Task: estimate the r2SCAN result for tetragonal ScTaRu2 (P4/mmm).
Answer: plasma frequency 4.44 eV, rms Fermi velocity 7.92 ×10⁵ m/s, resistivity times mean free path 20.1 ×10⁻¹⁶ Ω m², lowest plasma frequency 4.30 eV, highest plasma frequency 4.70 eV and resistivity times mean free path along best axis 18.2 ×10⁻¹⁶ Ω m²

Task: estimate the r2SCAN result for tetragonal TiNi9Zn2 (P4/mmm).
Answer: plasma frequency 3.48 eV, rms Fermi velocity 2.96 ×10⁵ m/s, resistivity times mean free path 13.9 ×10⁻¹⁶ Ω m², lowest plasma frequency 2.42 eV, highest plasma frequency 3.90 eV and resistivity times mean free path along best axis 10.8 ×10⁻¹⁶ Ω m²

Q: What does r2SCAN give for hexagonal ErRhSn (P-62m)?
A: The plasma frequency is 3.39 eV, the rms Fermi velocity is 4.22 ×10⁵ m/s, the resistivity times mean free path is 20.4 ×10⁻¹⁶ Ω m², the lowest plasma frequency is 2.91 eV, the highest plasma frequency is 4.19 eV and the resistivity times mean free path along best axis is 13.6 ×10⁻¹⁶ Ω m².

Q: What does r2SCAN give for tetragonal Ir5In7 (I4mm)?
A: The plasma frequency is 2.99 eV, the rms Fermi velocity is 3.36 ×10⁵ m/s, the resistivity times mean free path is 19.6 ×10⁻¹⁶ Ω m², the lowest plasma frequency is 1.90 eV, the highest plasma frequency is 3.40 eV and the resistivity times mean free path along best axis is 15.6 ×10⁻¹⁶ Ω m².